Calculated properties

Pb2O(SO4) (space group C2/m); Slack's formula on r²SCAN's elastic constants; lattice thermal conductivity at 300 K by Slack's formula: 0.4 W/(m K)